Computed values

Ga₇Te₁₀ (R32), neutral Ga vacancy defect (site 1 of 3), 34-atom cell / HSE06 / calculated largest gap near EF 1.043 eV / calculated ε(lowest unoccupied) − ε(highest occupied) 0.140 eV / M_tot per cell 1 μ_B / max. atomic spin moment ms 0.105 μ_B
Si3GeO8 (C2), neutral Ge-on-Si antisite (site 1 of 2), 24-atom cell / HSE06 / calculated largest gap near EF 6.207 eV / calculated ε(lowest unoccupied) − ε(highest occupied) 6.207 eV
GeSi₅ (Imm2), neutral Si antisite on the Ge site, 30-atom cell / PBE0@PBE (remark: doubtful: the step to a band edge, which was taken from another method's bands, may not hold here) / calculated largest gap near EF 1.804 eV / calculated ε(lowest unoccupied) − ε(highest occupied) 1.804 eV
cristobalite-type boron arsenate, neutral B antisite on the As site, 30-atom cell / PBE0@PBE / calculated largest gap near EF 4.037 eV / calculated ε(lowest unoccupied) − ε(highest occupied) 3.213 eV / M_tot per cell 2 μ_B / max. atomic spin moment ms 0.281 μ_B
BaInBO3F2 (P-62c) / PBE0@PBE / calculated largest gap near EF 6.296 eV / calculated ε(lowest unoccupied) − ε(highest occupied) 6.296 eV
Al8As7Sb (C2) / LDA / calculated largest gap near EF 1.362 eV / calculated ε(lowest unoccupied) − ε(highest occupied) 1.362 eV
ordered Mg₀.₅Zn₀.₅O (Cm) / HSE06@PBE / calculated largest gap near EF 3.594 eV / calculated ε(lowest unoccupied) − ε(highest occupied) 3.594 eV; vs observed: Mg0.5Zn0.5O (alloy): band gap = 4.5 eV (film, metastable solid solution)
O-form phosphorus pentoxide, neutral O vacancy defect (site 3 of 3), 42-atom cell / HSE06@PBE / calculated largest gap near EF 5.957 eV / calculated ε(lowest unoccupied) − ε(highest occupied) 5.957 eV; vs observed: undoped P2O5 (amorphous): optical gap = 8.6 eV (UV absorption edge)